Calculated properties

## cubic NbV (Pm-3m, cubic), on the lattice of VMn
PBEsol results
mean nearest-neighbour distance: 2.457 Å
⟨d_NN⟩ (Nb site, 8-fold coordination): 2.457 Å

## VZrCSi (P4/mmm), on the lattice of HfZrCSi
PBEsol results
mean nearest-neighbour distance: 2.496 Å
⟨d_NN⟩ (V site, 6-fold coordination): 2.501 Å